DFT results

a (1 0 0)-oriented Cs2PdHgCl6 surface in I4/mmm (7.4 Å film) was studied in optB88-vdW, where its E_vac − E_VBM equals 6.0 eV.
Se substituting for Te in a sheet of GeTe (11.1% Se) was studied in HSE (remark: doubtful), where its E_vac − E_VBM equals 5.8 eV.
Within mTASK, a (1 0 0)-oriented TiSi2C3 surface in Imm2 (9.4 Å film) is found to have an E_vac − E_VBM of 4.5 eV.
a (11-20)-oriented CsIrS2 surface in P63/mmc (9.4 Å film) was studied in HSE, where its E_vac − E_VBM equals 3.3 eV.